DFT results

At the DFT-PBE level, TiSiC₂ in P3m1 (remark: doubtful) shows a hole mass (harmonic mean over directions) of 2.879 m_e.
At the GLLB-SC level, cubic barium titanate in Pm3̄m (remark: doubtful) shows a hole mass (harmonic mean over directions) of 0.735 m_e.
At the rev-vdW-DF2 level, Ge₂Si in I4̄m2 (+1% biaxial strain parallel to (110)) shows a hole mass (harmonic mean over directions) of 0.071 m_e, an energy relative to the unstrained cell of 1.843 meV/atom and a mean in-plane stress, positive in tension of 1.283 GPa.
According to DFT-PBEsol, TaVMoO₈ in Cm (-1.5% biaxial strain parallel to (100)) has a hole mass (harmonic mean over directions) of 2.210 m_e, an energy relative to the unstrained cell of 5.614 meV/atom and a mean in-plane stress, positive in tension of -4.375 GPa.
At the DFT-PBEsol level, SiO2 in C2221 (-3% biaxial strain in the (100) plane) (remark: doubtful) shows a hole mass (harmonic mean over directions) of 2.489 m_e.
At the PBEsol+D3(BJ) level, gamma-triphosphorus pentanitride (+1.2% biaxial strain parallel to (001)) (remark: doubtful) shows a hole mass (harmonic mean over directions) of 1.162 m_e.
According to DFT (LDA), LuTaO₄ (lutetium tantalate) in P4̄m2 has a hole mass (harmonic mean over directions) of 1.526 m_e.
According to optB88-vdW, delafossite CuRhO2 in R-3m (-0.8% uniaxial strain along [1-100]) (remark: doubtful) has a hole mass (harmonic mean over directions) of 2.025 m_e.
At the DFT-PBEsol level, InGaS₃ in R32 (+0.8% biaxial strain parallel to (0001)) shows a hole mass (harmonic mean over directions) of 0.647 m_e, an energy relative to the unstrained cell of 1.297 meV/atom and a mean in-plane stress, positive in tension of 1.369 GPa.
According to revPBE, BeCd₂ZnSe₄ in Pm (+1.5% (100) biaxial strain, out-of-plane dimension fixed) has a hole mass (harmonic mean over directions) of 0.288 m_e.
According to DFT-PBE, 3C-silicon carbide in F4̄3m (+1.5% [110] uniaxial strain) has a hole mass (harmonic mean over directions) of 0.487 m_e, an energy relative to the unstrained cell of 2.911 meV/atom and a uniaxial stress, positive in tension of 6.471 GPa. As measured, unstrained SiC (3C, F-43m) has a hole mass of 0.45 m_e.
At the GLLB-SC level, a sheet of GeS (+1.2% biaxial strain in its plane) shows a hole mass (harmonic mean over directions) of 0.743 m_e.
According to DFT (LDA), AlGaO₃ in R3c has a hole mass (harmonic mean over directions) of 1.450 m_e.
At the DFT-PBE level, NaAg₃Li₄S₄ in P4̄3m shows a hole mass (harmonic mean over directions) of 0.485 m_e, a shear modulus (Hill average) of 16.90 GPa, a Young's modulus (Hill average) of 45.24 GPa, an elastic constant C11 of 73.61 GPa and an elastic constant C12 of 33.19 GPa.
According to DFT-PBEsol, YLuSi₂O₇ in C2 (+1.6% strain along the [001] axis, no transverse cell relaxation) has a hole mass (harmonic mean over directions) of 2.793 m_e, an energy relative to the unstrained cell of 1.775 meV/atom and a uniaxial stress, positive in tension of 3.200 GPa.
According to PBEsol+U, ordered Mg₀.₅Zn₀.₅Se in R3m (under 4.5 GPa pressure) has a hole mass (harmonic mean over directions) of 0.369 m_e.
At the DFT-PBE level, CdPtBr₆ in R3̄m shows a hole mass (harmonic mean over directions) of 2.349 m_e.
At the DFT-PBE level, chalcopyrite beryllium silicon nitride (remark: doubtful) shows a hole mass (harmonic mean over directions) of 0.683 m_e.
At the LAK level, InGaPAs in P-4m2 (-0.75% biaxial strain in the (001) plane) shows a hole mass (harmonic mean over directions) of 0.162 m_e, an energy relative to the unstrained cell of 1.036 meV/atom and a mean in-plane stress, positive in tension of -0.656 GPa.
According to DFT-PBEsol, CaCNP in R3m has a hole mass (harmonic mean over directions) of 0.436 m_e.
According to DFT-PBE, defect chalcopyrite cadmium gallium selenide has a hole mass (harmonic mean over directions) of 0.322 m_e.
At the PBE+D3(BJ) level, ordered WS₁.₅Se₀.₅ in P3m1 (+3% [112̄0] uniaxial strain) shows a hole mass (harmonic mean over directions) of 0.632 m_e, an energy relative to the unstrained cell of 10.43 meV/atom and a uniaxial stress, positive in tension of 6.065 GPa.
According to SCAN, CaB₂PtO₆ in R3̄ (+1.5% biaxial strain parallel to (101̄0)) (remark: doubtful) has a hole mass (harmonic mean over directions) of 2.183 m_e.
At the LDA+SOC level, 4H-germanium carbide (+1% biaxial strain parallel to (0001)) shows a hole mass (harmonic mean over directions) of 0.402 m_e.